Calculated properties

Crystal & Symmetry & Theory & Remark & Alloy formation enthalpy from the P4mm parent compounds RbKSr$_{2}$Bi$_{2}$ and CsKSr$_{2}$Bi$_{2}$ [meV per atom] \\
\hline
CsRbK$_{2}$Sr$_{4}$Bi$_{4}$ & I4mm, no. 107 & WC & doubtful: it includes the strain energy of another functional's geometry & 0.204 \\